{"compound": "Ag", "space_group": "Fm-3m", "system": "Pt on Ag's site at the 1/2⟨110⟩ edge dislocation, Burgers vector 1/2⟨110⟩, line along ⟨112⟩, glide plane (111), one defect per 9.9 Å of line", "method": "DFT (PBEsol)", "Pt nearest-neighbour distance in bulk [Å]": 2.84, "Löwdin partial charge of Pt in bulk material [e]": -0.27}